| Crystal | Space group | Method | Incompressibility [GPa] | measured |
|---|---|---|---|---|
| RbIn2 | Imma | HSE06 hybrid DFT | 20 | - |
| Ba2ZnSbO6 | #225 | vdW-DF2 | 101 | - |
| CsBaSb | #129 | DFT (PBEsol) | 13 | - |
| ZrTi2CuN | #123 | HSE06 hybrid DFT | 175 | - |
| Ni2Fe3 | #71 | MACE-MPA-0 (machine-learned potential) | 157 | Fe0.60Ni0.40 (alloy, Fm-3m): bulk modulus 129 GPa (paramagnetic-state modulus) |
| SrAl2As2 | #194 | PET-OMAD-S (machine-learned potential) | 56 | - |
| ZnAlAsS | R3m | PET-MAD-S 1.6 (machine-learned potential) | 68 | - |
| TiPdTe4 | #164 | DFT (PBEsol) | 47 | - |